- Hf2ZnN (space group P6_3/mmc, hexagonal): r2SCAN+rVV10 V_zz(Zn) -11.58 10²¹ V/m², η_Q(Zn) 0.00, highest ν_NQR of ⁶⁷Zn 10.25 MHz, ⁶⁷Zn QCC 34.17 MHz
- LaMgIr (space group P-62m, hexagonal): DFT-r2SCAN net magnetic moment μ 0.00 μ_B/atom
- Ba2MgF6 (space group I4/mmm, tetragonal): DFT-HSE06 calculated bandgap energy 9.00 eV
- Y2AsTe (space group P6_3/mmc, hexagonal): DFT-r2SCAN ΔE_f -1.77 eV/atom
- Li3Pt2F (space group R-3m, rhombohedral): r2SCAN+rVV10 net magnetic moment μ 0.00 μ_B/atom
- KBr2Cl (space group P4/mmm, tetragonal): DFT-r2SCAN high-frequency dielectric constant 3.53
- MgMnSeS (space group Pmm2): DFT-r2SCAN highest hole effective mass in any crystal direction 7.64 m₀, splitting between the top two valence bands at the VBM 0.49 eV, minimum energy separation to the next conduction band for states near the CBM 0.31 eV, smallest separation ΔE_min to the next band for near-edge hole states 0.24 eV
- Bi3SbBrCl3 (space group C2/m): r2SCAN+rVV10 energy above the lowest-energy combination of other phases 29 meV per atom
- ScIr2Al (space group Fm-3m, cubic): DFT-r2SCAN ΔE_f -1.09 eV/atom
- Li8SnO6 (space group R-3, rhombohedral): DFT-HSE06 net magnetic moment μ 0.00 μ_B/atom
- Pb2HgBr6 (space group C2/m, monoclinic): DFT-r2SCAN electron effective mass m* 2.31 m₀
- La4Ir3C3 (space group Immm, orthorhombic): a learned potential, which relaxed it where DFT didn't V (MLIP-relaxed) 21.71 A^3/atom, MLIP formation energy of the MLIP-relaxed structure -0.394 eV/atom, energy above hull (E_hull) from relaxation with only a machine learning interatomic potential 104 meV per atom
- LiCu3S2 (space group P-4m2): DD-RSH-CAM with spin-orbit coupling calculated bandgap energy 1.54 eV
- HoAl2 (space group Fd-3m, cubic): DFT-PBEsol PBEsol (∂P/∂T)_V at 300 K 2.88 MPa/K, absolute value of the thermal pressure coefficient at 300 K (PBEsol) 2.88 MPa/K
- Y5In2As (space group Ama2, orthorhombic): DFT-r2SCAN current spin polarization P (majority minus minority) 0.0 %, smallest unscreened plasma frequency for any polarisation direction 0.82 eV, largest plasma energy ħω_p along any direction 0.95 eV, ρ × λ 100.1 10⁻¹⁶ Ω m², resistivity times electron mean free path along the axis where the product is smallest 89.8 10⁻¹⁶ Ω m², resistivity–mean free path product along the least favorable axis 109.9 10⁻¹⁶ Ω m²
- Ir2GaGe (space group Fm-3m, cubic): DFT-PBEsol volume 14.1 A^3/atom
- KAsH2 (space group P2_1/m, monoclinic): G0W0 with spin-orbit coupling calculated bandgap energy 4.08 eV
- Ba2CaTaO5(OH) (space group Cm): DFT-HSE06 calculated bandgap energy 5.60 eV
- MgB2O4 (space group P21/c): DFT-r2SCAN mass density 3.29 g cm⁻³, energy above the lowest-energy combination of other phases 37 meV per atom, atomization energy per atom 6.36 eV/atom
- Cu3BeP2 (space group P-4m2, tetragonal): DFT-r2SCAN net magnetic moment μ 0.00 μ_B/atom
- Tl2PbMo2O8 (space group R-3m, rhombohedral): DFT-r2SCAN ΔE_f -1.79 eV/atom
- AgAlGe (space group Ima2, orthorhombic): DFT-r2SCAN photon-energy span of the hyperbolic band 0.00 eV, chroma 1, CIELAB L* 89, a* 1, CIE 1976 colour parameter b* 0.00, minimum plasma frequency over polarization directions 5.73 eV
- HfCuSn (space group F-43m, cubic): DFT-r2SCAN mass density 10.24 g cm⁻³, atomization energy per atom 4.72 eV/atom, DOS at E_F 0.473 per eV per atom
- CaLa3ON3 (space group R3m, rhombohedral): GW (G0W0 from r2SCAN) calculated bandgap energy 1.86 eV